Calculated properties

[r2SCAN+rVV10] hydroxylated wurtzite ZnO(0001), with 5.6 bridging OH per nm², after adsorbing 5.5 HF per nm², 1.08 nm² cell (remark: a rebuilt layer, which a real surface needn't reach; the polar slab has an unscreened field): shift of the vacuum level from the unmodified surface (against the potential deep in the slab) = 3.13 eV
[ωB97M(2) with measured sublimation enthalpies] reaction MoO2I2(g) + 3/2 N2H4(g) → Mo(s) + 3/2 N2(g) + 2 H2O(g) + 2 HI(g) (remark: the same calculation in ωB97M-V missed its lab check): reaction enthalpy at 298 K = -1.41 eV
[r2SCAN with semicore states] amorphous InGaZnO4 (cooled at 270 K/ps), O atom (bonded to 2 In, 1 Ga and 1 Zn at 1.85 to 2.40 Å), defect-free, quenched sample 8 (remark: such values missed their lab check; a learned potential made the glass; the sign means little, as η is near 1): quadrupole coupling C_Q of ¹⁷O = -3.61 MHz
[HSE06 ΔSCF on r2SCAN+rVV10 geometries] amorphous Al2O3 surface at a coverage of 7.2 F atoms per nm², C atom (bonded to 3 H and C; one of 4 alike) of intact adsorbed SiH3(NiPr2), θ = 0.90 nm⁻² (remark: not checked against measurements; one small patch, and a learned potential made the glass; the surface is metastable, as it has a lower form; a bond of the surface opens): core-level C 1s binding-energy shift (relative to C bonded to 3 H and C in gaseous SiH3(NiPr2)) = 0.90 eV
[rev-vdW-DF2//r2SCAN+rVV10] clean (100) surface of MgO, reaction Mg* + GeCl4(g) → [1 Ge in Mg's place, with 2 Cl adsorbed]* + MgCl2(g) at a top Mg atom (originally bonded to 5 O), 1.41 nm² slab cell (remark: not checked against measurements): reaction energy of the conversion = 0.60 eV
[DFT (r2SCAN)] beta-gallium sesquioxide, C atom occupying an O lattice site neighboring the H interstitial, charge state +3, at the O site coordinated by 3 Ga at 1.84–1.94 Å: Bader charge of O (one atom 3.2 Å from the defect's centre) = -1.30 e, Bader charge of Ga (one atom 3.3 Å from the defect's centre) = 1.99 e, Bader charge of O (mean over 2 atoms 3.4 Å from the defect's centre) = -1.29 e
[r2SCAN+rVV10] antipolar Hf0.5Zr0.5O2 (orthorhombic, Pbca, No. 61) with cation-site occupancies of 3.12% Y and 3.12% Sc and a compensating O-site vacancy fraction of 1.56%, relaxed lattice parameters and positions (zero stress), one Hf15Zr15YScO63 SQS, no configurational averaging: effective coordination number of Y = 6.8, mean bond length of Y = 2.262 Å, effective coordination number of Hf = 6.8, mean bond length of Hf = 2.133 Å, effective coordination number of Zr = 6.7, mean bond length of Zr = 2.146 Å
[r2SCAN+rVV10] OH-covered Cu2O(100) (5.6 bridging OH per nm²), a model for native Cu oxide, reaction Ru(EtCp)(NC4H4) → C11H12NRu* + H* (by C-H scission; Ru(EtCp)(NC4H4) = (ethylcyclopentadienyl)(pyrrolyl)ruthenium), in-plane cell area 1.43 nm²: Bader charge of the reacting Cu atom at the transition state = 0.48 e, Bader charge of the reacting O atom at the transition state = -1.17 e, Bader charge of the reacting C atom at the transition state = -0.04 e, Bader charge of the reacting H atom at the transition state = 0.46 e
[harmonic transition-state theory on RPBE//rev-vdW-DF2] the reaction AlH2(dmap)* → AlH2* + dmap* on Cu(111), dmap: 1-dimethylamino-2-propoxide (remark: only an estimate, as no saddle converged; further bonds break past the saddle): log10 of the forward rate constant in s⁻¹ (200 °C) = -9.8, log10 of the forward rate constant in s⁻¹ (300 °C) = -5.9, log10 of the forward rate constant in s⁻¹ (400 °C) = -3.1, log10 of the backward rate constant in s⁻¹ (300 °C, per site at unit coverages) = 11.2, log10 of the reaction probability per collision from the gas (300 °C) = -19.0
[rev-vdW-DF2//r2SCAN+rVV10] TiN(111) capped by 1 ML O in the next-layer N positions, with one in three O bearing H, reaction O-H* + MoO2Cl2 → O-MoOCl2(OH)*, in-plane cell area 0.93 nm² (remark: not checked against measurements): reaction energy (from the separated reactants to the adsorbed products) = -1.03 eV
[PBE0-D3(BJ)//ωB97X-D3(BJ) (ωB97X-V for some structures)] intermediate minimum on the potential energy surface for the gas-phase oxidative addition Ni(CO)3 + H2 → NiH2(CO)3, singlet state, old and new bonds both present (remark: not checked against measurements): enthalpy at 298 K relative to the separated reactants = -21.5 kJ/mol
[ωB97M-V/C-PCM//B3LYP-D4] Si-Si dimer bond cleavage by aqueous HF2⁻ at SiF-Si in the H-terminated nine-atom Si(100) cage cluster model of silicon, explicit solvation by 3 further H2O, 1 mol dm⁻³ etchant, by an associative mechanism (remark: this method missed its lab check): Gibbs energy barrier at 25 °C (largest rise from the reactants or any minimum reached first) = 56.1 kJ/mol, log10 of the Eyring rate per bond in s⁻¹ (25 °C, 1 mol/L of etchant) = 3.0
[r2SCAN-D4//ωB97X-D3(BJ)] gas-phase dissociative electron attachment e⁻ + HfCl(OMe) → HfCl⁻ + OCH3 (remark: not checked against measurements; the spin-orbit correction may lower a closed shell slightly too much): thermochemical threshold energy at 0 K = 4.68 eV
[rev-vdW-DF2 with HSE06 band edges] ZrO2 (space group Pca21), Pd on Zr's site, with the pure elements as reservoirs (remark: not checked against measurements): formation energy with Fermi level in mid gap = 9.78 eV, most stable charge with Fermi level in mid gap = -2 e
[LC-ωPBE-D3(BJ)/SMD//B3LYP-D4 with no outer waters] aqueous conversion of [InCl3(OH)(H2O)2]⁻ (distorted octahedral, singlet) to [InCl3(OH)(H2O)]⁻ (trigonal bipyramidal, singlet), balancing H2O in the liquid state (remark: not checked against measurements): standard Gibbs energy change at 25 °C = -15.5 kJ/mol
[r2SCAN-D4/SMD//B3LYP-D4] the aqueous cleavage of the Ge-Si bond of GeH(OH)2-SiH3 (a cluster model of SiGe) by HF, 3 further explicit waters, etchant at 1 mol/L, associative path (remark: this method missed its lab check; the change with temperature is unreliable; ωB97M-V's barriers for Ge and SiGe are far above those from measured etch rates): log10 of the Eyring rate per bond in s⁻¹ (80 °C, 1 mol/L of etchant) = -10.2